harmonic transition-state theory on r2SCAN+rVV10//rev-vdW-DF2 predicts that the MoSi$_{2}$(10$\bar{1}$1) surface reaction SiCl$_{2}$I$_{2}$* → SiClI$_{2}$* + Cl* (hexagonal crystal structure, Si-terminated slab) (remark: the same calculation in rev-vdW-DF2 missed its lab check on barriers; an earlier saddle may be higher) has a log10 of the forward rate constant in s⁻¹ (200 °C) of 7.9, a log10 of the forward rate constant in s⁻¹ (300 °C) of 8.8, a log10 of the forward rate constant in s⁻¹ (400 °C) of 9.5 and a log10 of the reaction probability per collision from the gas (300 °C) of -3.2.

harmonic transition-state theory on rev-vdW-DF2 gives the loss of one H atom from adsorbed AlH$_{2}$ to the Mo(110) surface, leaving AlH* and H* (remark: this method missed its lab check on barriers; no saddle, as the path falls straight to the products) a log10 of the forward rate constant in s⁻¹ (200 °C) of 13.0, a log10 of the forward rate constant in s⁻¹ (300 °C) of 13.1, a log10 of the forward rate constant in s⁻¹ (400 °C) of 13.1 and a log10 of the backward rate constant in s⁻¹ (300 °C, per site at unit coverages) of 11.3.

harmonic transition-state theory on rev-vdW-DF2 predicts that the reaction Ru(CH3NC(CH3)NCH2)(Me-amd)(CO)2* → Ru(Me-amd)(CO)2* + CH3NC(CH3)NCH2* on Ru(10-11) (Me-amd: N,N'-dimethylacetamidinate) (remark: this method missed its lab check on barriers) has a log10 of the forward rate constant in s⁻¹ (200 °C) of 12.4, a log10 of the forward rate constant in s⁻¹ (300 °C) of 12.6, a log10 of the forward rate constant in s⁻¹ (400 °C) of 12.8 and a log10 of the backward rate constant in s⁻¹ (300 °C, per site at unit coverages) of 1.6.

harmonic transition-state theory on r2SCAN+rVV10//rev-vdW-DF2 predicts that the reaction SiClCH3* → CH3* + SiCl* on Ir(111) (remark: the same calculation in rev-vdW-DF2 missed its lab check on barriers) has a log10 of the forward rate constant in s⁻¹ (200 °C) of 6.3, a log10 of the forward rate constant in s⁻¹ (300 °C) of 7.3, a log10 of the forward rate constant in s⁻¹ (400 °C) of 8.1 and a log10 of the backward rate constant in s⁻¹ (300 °C, per site at unit coverages) of 6.4.

harmonic transition-state theory on r2SCAN+rVV10//rev-vdW-DF2 predicts that Rh(acac)3(ad) → Rh(CH$_{3}$C(O)CHC(CH$_{2}$)O)(acac)2(ad) + H(ad) at the rhodium (211) surface (acac: acetylacetonate) (remark: the same calculation in rev-vdW-DF2 missed its lab check on barriers; the slab's lower magnetic state isn't used) has a log10 of the forward rate constant in s⁻¹ (200 °C) of 11.2, a log10 of the forward rate constant in s⁻¹ (300 °C) of 11.3, a log10 of the forward rate constant in s⁻¹ (400 °C) of 11.3, a log10 of the backward rate constant in s⁻¹ (300 °C, per site at unit coverages) of -8.3 and a log10 of the reaction probability per collision from the gas (300 °C) of 0.0.

harmonic transition-state theory on r2SCAN+rVV10//rev-vdW-DF2 predicts that Ti(C$_{2}$H$_{4}$)(CH$_{3}$)Cl$_{2}$(ads) → Ti(CH$_{3}$)Cl$_{2}$(ads) + C$_{2}$H$_{4}$(ads) on γ-TiAl(110) with Al termination (remark: the same calculation in rev-vdW-DF2 missed its lab check on barriers; the slab's lower magnetic state isn't used) has a log10 of the forward rate constant in s⁻¹ (200 °C) of 5.8, a log10 of the forward rate constant in s⁻¹ (300 °C) of 7.1 and a log10 of the forward rate constant in s⁻¹ (400 °C) of 8.0.

harmonic transition-state theory on optB88-vdW//rev-vdW-DF2 predicts that the reaction AlH(Me-amd)* → AlH* + Me-amd* on Al/Sc-terminated Al3Sc(111) (Me-amd: N,N'-dimethylacetamidinate) (remark: the same calculation in rev-vdW-DF2 missed its lab check on barriers; DFT didn't follow the whole path) has a log10 of the forward rate constant in s⁻¹ (200 °C) of 5.3, a log10 of the forward rate constant in s⁻¹ (300 °C) of 6.3, a log10 of the forward rate constant in s⁻¹ (400 °C) of 7.1 and a log10 of the backward rate constant in s⁻¹ (300 °C, per site at unit coverages) of 9.5.

harmonic transition-state theory on r2SCAN+rVV10//rev-vdW-DF2 gives the reaction CH3CC* → CH2CC* + H* on Sc/Si-terminated ScSi(010) (axes c < a < b) (remark: the same calculation in rev-vdW-DF2 missed its lab check on barriers) a log10 of the forward rate constant in s⁻¹ (200 °C) of 4.2, a log10 of the forward rate constant in s⁻¹ (300 °C) of 5.5, a log10 of the forward rate constant in s⁻¹ (400 °C) of 6.5 and a log10 of the backward rate constant in s⁻¹ (300 °C, per site at unit coverages) of 3.7.

harmonic transition-state theory on r2SCAN+rVV10//rev-vdW-DF2 gives the cyclo[CH(SiH$_{2}$)CHCHCHCH](a) → Cp(a) + SiH$_{2}$(a) step on a NbSi$_{2}$(10$\bar{1}$2) slab with Si termination (remark: the same calculation in rev-vdW-DF2 missed its lab check on barriers) a log10 of the forward rate constant in s⁻¹ (200 °C) of 3.6, a log10 of the forward rate constant in s⁻¹ (300 °C) of 5.5, a log10 of the forward rate constant in s⁻¹ (400 °C) of 6.8 and a log10 of the backward rate constant in s⁻¹ (300 °C, per site at unit coverages) of 6.0.

harmonic transition-state theory on rev-vdW-DF2 gives the reaction Ti(CH3CH(CH3)O)4* → Ti(CH3CH(CH3)O)3* + CH3CH(CH3)O* on Si-terminated C54-TiSi2(111) (remark: this method missed its lab check on barriers) a log10 of the forward rate constant in s⁻¹ (200 °C) of -0.9, a log10 of the forward rate constant in s⁻¹ (300 °C) of 1.5, a log10 of the forward rate constant in s⁻¹ (400 °C) of 3.2, a log10 of the backward rate constant in s⁻¹ (300 °C, per site at unit coverages) of -1.8 and a log10 of the reaction probability per collision from the gas (300 °C) of -4.3.

harmonic transition-state theory on RPBE//rev-vdW-DF2 predicts that the reaction CH3CH(CH2)OH* → CH3C(CH2)OH* + H* on Co(0001) has a log10 of the forward rate constant in s⁻¹ (200 °C) of 9.3, a log10 of the forward rate constant in s⁻¹ (300 °C) of 9.9, a log10 of the forward rate constant in s⁻¹ (400 °C) of 10.3 and a log10 of the backward rate constant in s⁻¹ (300 °C, per site at unit coverages) of 7.9.

harmonic transition-state theory on r2SCAN+rVV10//rev-vdW-DF2 predicts that the reaction SiI$_{2}$* → SiI* + I* on Ru/Si-terminated CsCl-type RuSi(110) (remark: the same calculation in rev-vdW-DF2 missed its lab check on barriers) has a log10 of the forward rate constant in s⁻¹ (200 °C) of 12.8, a log10 of the forward rate constant in s⁻¹ (300 °C) of 12.7, a log10 of the forward rate constant in s⁻¹ (400 °C) of 12.6, a log10 of the backward rate constant in s⁻¹ (300 °C, per site at unit coverages) of 8.0 and a log10 of the reaction probability per collision from the gas (300 °C) of 0.0.

harmonic transition-state theory on r2SCAN+rVV10//rev-vdW-DF2 predicts that adsorbed Si$_{3}$H$_{8}$ + adsorbed Cl → adsorbed SiH$_{3}$SiH$_{2}$SiH$_{2}$ + adsorbed HCl on Si-terminated CoSi$_{2}$(111) (remark: the same calculation in rev-vdW-DF2 missed its lab check on barriers; an adsorbed state has a lower form, perhaps behind a barrier; a lower path, on which other bonds change too, may exist; a lower minimum lies just before the saddle; DFT didn't follow the whole path) has a log10 of the forward rate constant in s⁻¹ (200 °C, per site at unit coverages) of 4.3, a log10 of the forward rate constant in s⁻¹ (300 °C, per site at unit coverages) of 5.7 and a log10 of the forward rate constant in s⁻¹ (400 °C, per site at unit coverages) of 6.7.

harmonic transition-state theory on r2SCAN+rVV10//rev-vdW-DF2 predicts that the decomposition CH$_{3}$NCH$_{2}$* → CH$_{2}$NCH$_{2}$* + H* over Si-terminated PtSi(011), indexed with b < a < c (remark: the same calculation in rev-vdW-DF2 missed its lab check on barriers; the barrier may be too low, as DFT didn't follow the whole path) has a log10 of the forward rate constant in s⁻¹ (200 °C) of -0.1, a log10 of the forward rate constant in s⁻¹ (300 °C) of 2.0, a log10 of the forward rate constant in s⁻¹ (400 °C) of 3.5, a log10 of the backward rate constant in s⁻¹ (300 °C, per site at unit coverages) of 4.0 and a log10 of the reaction probability per collision from the gas (300 °C) of 0.0.

harmonic transition-state theory on rev-vdW-DF2 gives the reaction CCCCC* → CCCC* + C* on Si-terminated IrSi(011) (axes b < a < c) (remark: this method missed its lab check on barriers) a log10 of the forward rate constant in s⁻¹ (200 °C) of -1.6, a log10 of the forward rate constant in s⁻¹ (300 °C) of 1.1, a log10 of the forward rate constant in s⁻¹ (400 °C) of 2.9 and a log10 of the backward rate constant in s⁻¹ (300 °C, per site at unit coverages) of 8.5.

harmonic transition-state theory on RPBE//rev-vdW-DF2 predicts that AlHF$_{2}$* → AlF$_{2}$* + H* on the Al-terminated RuAl(100) surface has a log10 of the forward rate constant in s⁻¹ (200 °C) of 1.9, a log10 of the forward rate constant in s⁻¹ (300 °C) of 3.9, a log10 of the forward rate constant in s⁻¹ (400 °C) of 5.3, a log10 of the backward rate constant in s⁻¹ (300 °C, per site at unit coverages) of 8.6 and a log10 of the reaction probability per collision from the gas (300 °C) of 0.0.

harmonic transition-state theory on optB88-vdW//rev-vdW-DF2 predicts that MoO(NH)Cl$_{3}$* rearrangement to MoO(HCl)NCl$_{2}$* over Mo/N-terminated β-Mo$_{2}$N(001) (remark: the same calculation in rev-vdW-DF2 missed its lab check on barriers; no saddle was found on the path) has a log10 of the forward rate constant in s⁻¹ (200 °C) of -0.1, a log10 of the forward rate constant in s⁻¹ (300 °C) of 2.5 and a log10 of the forward rate constant in s⁻¹ (400 °C) of 4.4.

harmonic transition-state theory on rev-vdW-DF2 gives cyclo[CCHCH(O)CHCH]* → CHCH(O)CHCHC* on W(110) (remark: this method missed its lab check on barriers) a log10 of the forward rate constant in s⁻¹ (200 °C) of 8.5, a log10 of the forward rate constant in s⁻¹ (300 °C) of 9.2, a log10 of the forward rate constant in s⁻¹ (400 °C) of 9.8 and a log10 of the backward rate constant in s⁻¹ (300 °C) of 3.8.

harmonic transition-state theory on RPBE//rev-vdW-DF2 gives SiH$_{3}$* → SiH$_{2}$* + H* on the Si-terminated NiSi$_{2}$(111) surface a log10 of the forward rate constant in s⁻¹ (200 °C) of 3.7, a log10 of the forward rate constant in s⁻¹ (300 °C) of 5.1, a log10 of the forward rate constant in s⁻¹ (400 °C) of 6.2 and a log10 of the backward rate constant in s⁻¹ (300 °C, per site at unit coverages) of 6.8.

harmonic transition-state theory on RPBE//rev-vdW-DF2 predicts that the reaction CH3C(CH3)CH3* → CH3C(CH2)CH3* + H* on Si-terminated tetragonal WSi2(112) has a log10 of the forward rate constant in s⁻¹ (200 °C) of -7.3, a log10 of the forward rate constant in s⁻¹ (300 °C) of -3.9, a log10 of the forward rate constant in s⁻¹ (400 °C) of -1.5 and a log10 of the backward rate constant in s⁻¹ (300 °C, per site at unit coverages) of -1.1.